{"formula": "RbH", "sg": "Pm-3m", "xc": "r2SCAN", "magnetic moment [μB/atom]": 0.00}
{"formula": "CaCd3", "sg": "P63/mmc, no. 194", "xc": "r2SCAN", "magnetic moment [μB/atom]": 0.00}
{"formula": "NaBa2O", "sg": "I4/mcm, no. 140", "xc": "PBEsol", "magnetic moment [μB/atom]": 0.00}
{"formula": "Pd2Cu3Zn4In", "sg": "P4/mmm", "xc": "r2SCAN", "magnetic moment [μB/atom]": 0.00}
{"formula": "PdBe5", "sg": "P63mc", "xc": "r2SCAN", "magnetic moment [μB/atom]": 0.00}
{"formula": "La3URu3", "sg": "R3c, no. 161", "xc": "r2SCAN", "magnetic moment [μB/atom]": 0.00}
{"formula": "La2SiI", "sg": "R-3m, no. 166", "xc": "r2SCAN", "magnetic moment [μB/atom]": 0.00}
{"formula": "PbS", "sg": "Cmcm, no. 63", "xc": "r2SCAN+rVV10", "magnetic moment [μB/atom]": 0.00}